IGZO (InGaZnO4) [P2/m, #10], (V_Zn + Mg_Zn) complex, Ga and Zn ordered in rows, charge -1, spin 1/2, about C1 symmetry, nucleus: Zn with 4 O at 1.97 to 1.99 Å, 1.99 Å from the atom with the most spin by DD-PBE0 on HSE06 geometries (remark: this charge is never the stable one; the isotropic part lacks core polarization) → isotropic part of the zinc-67 hyperfine coupling -15.5 MHz, axial component (A∥ − A_iso)/2 of the ⁶⁷Zn hyperfine tensor -1.16 MHz
the gas-phase dissociative ionization e⁻ + ZnCl(OCH2CF3) → ZnCl⁺ + OCH2CF3 + 2 e⁻ by r2SCAN-D4//ωB97X-D3(BJ) (remark: not checked against measurements) → thermochemical threshold Eth(0 K) 12.68 eV
bare (010) surface plane of NiSi (Pnma indexing, shortest cell edge along b), reaction HfCl4 → HfCl3* + Cl* at a full inhibitor layer of aniline (bound by aniline → C6H6N* + H*; 2.7 per nm²), less one molecule per cell,, 1.13 nm² periodic slab, gas held at 10 Pa by transition-state theory on rev-vdW-DF2//r2SCAN+rVV10 (remark: not checked against measurements; other bonds change too; the slab has a lower form; with estimated vibrations) → activation energy of the reaction from the adsorbed state, from the local Arrhenius slope at 250 °C 0.31 eV, log10 of the first-order rate constant for reaction of the adsorbed species, in s⁻¹, at 250 °C 10.1, log10(k_rev/s⁻¹) at 250 °C 12.3, log10(r_fwd / s⁻¹) per site at 250 °C, reverse reaction neglected 4.1
diamond cubic silicon, Nb_i, charge +1, spin 1, about C3v symmetry, nucleus: Si with 4 Si at 2.33 to 2.46 Å and 1 Nb at 2.44 Å, 2.44 Å from the atom with the most spin by HSE06 (remark: sensitive to the k-mesh) → atomic spin population (Voronoi partitioning) 0.036 electrons, s contribution to the site's PAW-sphere spin magnetisation -0.003 electrons, Np↑ − Np↓ in the atom's PAW sphere -0.002 electrons, integrated d spin density inside the atomic PAW sphere 0.006 electrons
beta-silicon nitride, Sb_Si, charge 0, spin 1/2, about Cs symmetry, nucleus: Si with 4 N at 1.71 to 1.74 Å, 5.89 Å from the atom with the most spin, mean of 2 alike by r2SCAN on HSE06 geometries (remark: this charge is never the stable one; the isotropic part lacks core polarization) → ²⁹Si isotropic hyperfine coupling constant -8.43 MHz, silicon-29 dipolar hyperfine coupling constant (A∥ − A_iso)/2 -0.54 MHz
single gas-phase pair of neutral F and Hf atoms, collision: head-on, energy: CM frame, electronic state: lowest found by scalar-relativistic LDA (remark: not checked against measurements) → minimum internuclear distance at a collision energy of 300 eV 0.688 angstrom, minimum internuclear distance at a collision energy of 1000 eV 0.4894 angstrom, minimum internuclear distance at a collision energy of 3000 eV 0.335 angstrom
ligand-exchange pathway from SiBr4 + Al(CH3)2Cl to SiBr3Cl + Al(CH3)2Br in the gas phase by CCSD(T)//ωB97X-D3(BJ) (remark: not checked against measurements) → reaction enthalpy ΔHr (298 K) -4.5 kJ mol⁻¹
RuAl [Pm-3m], Cr on Ru's site by RPBE → on-site magnetic moment of the Cr point defect, component along the net moment of the supercell 2.86 Bohr magnetons
O⁻ production by DEA to gas-phase WOS with WS as the neutral fragment by CCSD(T)//ωB97X-D3(BJ) (remark: not checked against measurements; some of this molecule's thresholds have a large triples correction; a ground state's spin is unsure) → thermochemical threshold Eth(0 K) 5.56 eV
GeSi3 [P-4m2], interstitial Mg, an ordered alloy by HSE06 (remark: a lower state may be missing; a less sure level; may be too deep; this method missed its lab check) → (+/2+) charge transition level above the VBM 0.74 eV, (+/2+) charge transition level below the CBM 0.19 eV
ruthenium metal (Ru) [P63/mmc, #194], free-standing (0001) nanofilm (thickness 0.85 nm), number of atomic layers N = 4 by PBEsol on rescaled r2SCAN geometries → density of states at the Fermi level 1.26 states/(eV atom)
ZrO2:Ti (6.25 cat%) in the monoclinic P21/c phase, film constrained in plane to the (001) net of the polar phase, biaxially strained by -3%, own lowest-energy orientation, alloy modeled by one Zr30Ti2O64 SQS by HSE06 on r2SCAN+rVV10 geometries (remark: not checked against measurements) → relative energy (polar Pca2_1 film = 0) -55.7 meV per formula unit
hydroxyl-covered wurtzite-type ZnO(0001) bearing 5.6 bridge-bonded OH groups per square nanometer, surface Zn atom (bonded to 3 O, and to Cl of the adsorbate; 1.4 Å below the adsorbate-free surface's top heavy atom) beside the adsorbed product of the step O-H* + AlCl3 → O-AlCl2* + HCl, surface coverage 0.92 nm⁻² by HSE06 ΔSCF on r2SCAN+rVV10 geometries (remark: its lab check passed, but had no case like this; the slab has an unscreened polarization field; the slab's own field lowers the top's lines by roughly 0.2 eV against the substrate's; the product may have lower forms) → zinc 2p3/2 core-electron binding energy shift (ΔCEBE) from the same level in the substrate 0.49 eV
gaseous AlH2(AsH3), name: (arsine)dihydridoaluminium by ωB97X-D3(BJ) → zero point energy (ZPE) 1.009 eV, harmonic frequency of the softest vibrational mode 139 1/cm, highest harmonic frequency 2344 1/cm
isolated slab with 4 metal-atom layers built from bulk P21/c HfO2 in the (001) orientation, double-sided H2O adsorption, 2 per side per 26 Å² cell by HSE06 on r2SCAN+rVV10 geometries (remark: not checked against measurements; sensitive to the arrangement of H; the k-mesh can miss a band edge) → χ (bulk CBM, two-surface average) 1.33 eV
WHBr(a) → WH(a) + Br(a) on the W(110) facet by r2SCAN+rVV10//rev-vdW-DF2 (remark: the same calculation in rev-vdW-DF2 missed its lab check) → activation barrier relative to the adsorbed reactant 0.42 eV
Li2MgTl [Fm-3m] by r2SCAN + Boltzmann transport with electron-phonon scattering (remark: this method missed its lab check) → ρph(295 K) 10.9 μΩ cm, EMFP at 295 K (ρλ product / phonon-limited resistivity) 10.6 nm
aqueous [In(C2H7NO)(OH)(H2O)3]²⁺, distorted octahedral, singlet, ligand bound by 1 alcohol OH and 1 amine N, protonated at coordinated alcohol O; ligand, in any protonation state: ethanolamine by B3LYP-D4/C-PCM with no outer waters → highest harmonic frequency 3806 1/cm
dissociation of adsorbed SiHCl3 into adsorbed SiCl3 and H on F-covered, Si-terminated tetragonal MoSi2(112) (16.9 F nm⁻²), surface cell area 1.24 nm² by harmonic transition-state theory on rev-vdW-DF2 (remark: this method missed its lab check on clean surfaces' barriers; the surface itself rearranges; the layer rearranges into a higher form than its reference, and a lower one may exist; may include a further rebuilding of the surface; further bonds break past the saddle) → lg(k_fwd/s⁻¹) at 200 °C -23.9, lg(k_fwd/s⁻¹) at 300 °C -17.6, lg(k_fwd/s⁻¹) at 400 °C -13.2, log10 of the reverse rate coefficient in s⁻¹ per surface site at 300 °C, for unit coverages of the reacting species -6.5, base-10 logarithm of the reaction probability per incident gas molecule at 300 °C, if not blocked by the layer -30.8
bare Cu(111), reaction Hf(NMe2)4 → C8H23HfN4* + H* (by C-H scission; Hf(NMe2)4 = tetrakis(dimethylamido)hafnium) at a full inhibitor layer of 1-octanethiol (bound by OctSH → C8H17S* + ½ H2; 6.1 per nm²), less one molecule per cell,, 1.48 nm² cell, gas at 10 Pa by transition-state theory on rev-vdW-DF2//r2SCAN+rVV10 (remark: not checked against measurements; from a constrained structure, not a true saddle; with estimated vibrations) → activation energy of the reaction from the adsorbed state, from the local Arrhenius slope at 250 °C 5.04 eV, log10 of the first-order rate constant for reaction of the adsorbed species, in s⁻¹, at 250 °C -38.6, lg of the reactive collision probability at the surface at 250 °C -53.7
interstitial H near the interface of pseudomorphic Al0.25Ga0.75N on GaN(0001), 2.5 Å into the Al0.25Ga0.75N from interface 1, the Ga face, (0001), of GaN against Al0.25Ga0.75N, bonded to 1 N at charge +1, bonded to 3 Ga at charge -1 by TASK (remark: one site in one model; a metastable level in HSE06; the same calculation in HSE06 missed its lab check) → E(0/-1) − EV, with EV of GaN 1.39 eV
a-SiO2 with an OH site density of 4.1 sites/nm², reaction O-H* + HfCp(NMe2)3 → O-Hf(C5H5)(NMe2)2* + HNMe2 (HfCp(NMe2)3 = (cyclopentadienyl)tris(dimethylamido)hafnium) at a full inhibitor layer of pivalic acid (bound by tBuCOOH + OH* → C5H9O2* + H2O; 2.8 per nm²), less one molecule per cell,, 1.45 nm² supercell by optB88-vdW//r2SCAN+rVV10 (remark: not checked against measurements; one patch of a glass that a learned potential made; the slab has a lower form) → ΔE_rxn (separated reactants → adsorbed products) -0.77 eV
Cl atom loss from gaseous WFCl to form WF by ωB97M-V//ωB97X-D3(BJ) (remark: not checked against measurements; includes a large, rough spin-orbit shift; a ground state's spin is unsure) → bond dissociation energy at 0 K 5.07 eV
gaseous Hf(NEt2)4, name: tetrakis(diethylamido)hafnium by ωB97X-D3(BJ) → shortest centre–ligand Hf–N bond distance 2.052 angstrom, longest Hf–N distance from the central atom to a ligand 2.064 angstrom, minimum N-Hf-N angle 106 degrees, largest nitrogen–hafnium–nitrogen bond angle 115 degrees
La/Ta co-doped tetragonal Hf0.5Zr0.5O2 (P42/nmc) with 12.5% La and 12.5% Ta on the cation sites, fully relaxed Hf12Zr12La4Ta4O64 supercell, one special quasi-random structure by PBEsol (remark: not checked against measurements; the tetragonal cell is distorted, and is tetragonal only on average) → shortest edge length of the pseudo-cubic unit cell 5.150 angstrom, intermediate pseudocubic lattice parameter 5.164 angstrom, longest pseudocubic lattice constant 5.190 angstrom
gas-phase reaction SiH3I → SiH2I + H by a collision-limit estimate on CCSD(T)//PBE0-D3(BJ) with Lindemann falloff (remark: not checked against measurements) → log10 of the upper-bound first-order rate constant (s⁻¹) at 300 °C under 100 Pa of N2 -20.0
anatase TiO2 with 1 Mg for Ti and 1 O vacancy in 12 formula units, lowest arrangement found, stress-free, space group P1, the ideal anatase cell's axes a ≤ b, single domain at 0 K and fixed strain by PBEsol (remark: the same calculation in r2SCAN+rVV10 missed its lab check) → effective k value along a over ±1 MV/cm 45.2, polarization change ΔP along a under 1 MV/cm applied in the dielectrically stiffer sense 3.83 μC/cm2, energy storage density at 1 MV/cm along the a axis, in the stiffer sense 1.89 J/cm³, ΔPa at E = 1 MV/cm (softer polarity) 4.01 μC/cm2, capacitive energy density at an a-axis electric field of 1 MV/cm with the softer polarity 2.01 J/cm³
θ-TaN(0001), with a full layer of NH in the places of the next N, surface N atom (bonded to H and 3 Ta; level with the surface's top heavy atom; one of 12 alike) by PBEsol ΔSCF on r2SCAN+rVV10 geometries (remark: its lab check passed, but had no case like this; an idealized termination; the slab is probably too thin, so it may be 0.4 eV off) → N 1s XPS peak position on a Fermi-referenced binding-energy scale calibrated with one measured line 396.64 eV, nitrogen 1s core-electron binding energy shift (ΔCEBE) from the same level in the substrate -1.58 eV
Mg at the coincidence interface of Cu(111) with O-terminated α-quartz SiO2(0001), substituting for Cu 0.8 Å from the interface plane, towards the SiO2, one solute atom per 0.66 nm², matched at 4:1 surface cells, rotated by 0°, SiO2 strained by 2.8% and 2.8% by r²SCAN (remark: not checked against measurements; an idealized interface, with no sites tried inside the SiO2; the solute relaxes over 1 Å off that site) → segregation energy relative to a substitutional site in bulk Cu (negative = favorable segregation) -2.11 eV
regular Si-N bond near the interface of Si3N4 on Si(001), 0.5 Å into the Si from interface 1, total charge 0, reaction: Si-N + H2 → Si-H + H-N by HSE06 + transition-state theory with a kT/h prefactor (remark: one path at one site in one model; not checked against measurements) → log10 of the forward rate constant (s⁻¹) from the ZPE-corrected barrier at 125 °C -5.2, log10 of the forward rate constant (s⁻¹) from the ZPE-corrected barrier at 400 °C 2.4, zero-point-corrected log10 of the reverse reaction rate in s⁻¹ at 125 °C -5.6, zero-point-corrected log10 of the reverse reaction rate in s⁻¹ at 400 °C 2.2
free-standing (001)-cut slab of Pbca TiO2 (brookite) containing 6 layers of metal atoms, 2 adsorbed NH3 per face per 50 Å² surface unit cell, indices based on a 9.2 × 5.4 × 5.1 Å unit cell by r2SCAN+rVV10 (remark: not checked against measurements) → avg. bond length (cation layer no. 1 from the surface, top/bottom avg.) 1.912 angstrom, avg. bond length (cation layer no. 2 from the surface, top/bottom avg.) 1.937 angstrom, avg. bond length (cation layer no. 3 from the surface, top/bottom avg.) 1.942 angstrom
HF adsorbed on Si-terminated PtSi(011) (axes b < a < c) by detailed balance with unit sticking on optB88-vdW//rev-vdW-DF2 (remark: the same calculation in rev-vdW-DF2 missed its lab check on binding energies) → lg(k_des/s⁻¹) at T = 200 °C 11.4, lg(k_des/s⁻¹) at T = 300 °C 11.7, lg(k_des/s⁻¹) at T = 400 °C 11.9